Computed values

1. reaction Rh(acac)3* → Rh(CH3C(O)CHC(CH2)O)(acac)2* + H* on Rh(111) predosed with 15.9 Zn per nm², 1.57 nm² cell, acac: acetylacetonate: harmonic transition-state theory on rev-vdW-DF2 (remark: this method missed its lab check on clean surfaces' barriers; may be too fast, as any rise to the separated fragments isn't counted) log10 of the forward rate constant in s⁻¹ (200 °C) -5.0, log10 of the forward rate constant in s⁻¹ (300 °C) -2.1, log10 of the forward rate constant in s⁻¹ (400 °C) 0.0, log10 of the reaction probability per collision from the gas (300 °C) -16.8
2. the reaction Ir(EtCp)(cod)* + O* → Ir(cyclo[CCH2CH2CHCHCH2CH2CH])(EtCp)* + OH* on Ir(211) precovered with 7.7 O per nm², 1.82 nm² cell, cod: 1,5-cyclooctadiene: harmonic transition-state theory on optB88-vdW//rev-vdW-DF2 (remark: the same calculation in rev-vdW-DF2 missed its lab check on clean surfaces' barriers; may be too fast, as any rise to the separated fragments isn't counted) log10 of the forward rate constant in s⁻¹ (200 °C, per site at unit coverages) -2.1, log10 of the forward rate constant in s⁻¹ (300 °C, per site at unit coverages) 0.6, log10 of the forward rate constant in s⁻¹ (400 °C, per site at unit coverages) 2.5
3. reaction MoCp2Cl2* → Mo(cyclo[CCHCHCHCH])CpCl2* + H* on Mo(110) precovered with 11.4 Si per nm², slab area 1.75 × 10⁻¹⁴ cm² per cell: harmonic transition-state theory on rev-vdW-DF2 (remark: this method missed its lab check on clean surfaces' barriers; the surface itself rearranges; may be too fast, as any rise to the separated fragments isn't counted) log10 of the forward rate constant in s⁻¹ (200 °C) 3.5, log10 of the forward rate constant in s⁻¹ (300 °C) 5.1, log10 of the forward rate constant in s⁻¹ (400 °C) 6.2, log10 of the reaction probability per collision from the gas (300 °C) -3.1
4. dissociation of adsorbed NH3 to adsorbed NH2 and H on Ru(10-15) with 1.8 preadsorbed acetylacetonate ligands per nm², 1.69 nm² cell, acac: acetylacetonate: harmonic transition-state theory on optB88-vdW//rev-vdW-DF2 (remark: the same calculation in rev-vdW-DF2 missed its lab check on clean surfaces' barriers) log10 of the forward rate constant in s⁻¹ (200 °C) 1.6, log10 of the forward rate constant in s⁻¹ (300 °C) 3.5, log10 of the forward rate constant in s⁻¹ (400 °C) 4.9, log10 of the backward rate constant in s⁻¹ (300 °C, per site at unit coverages) 0.7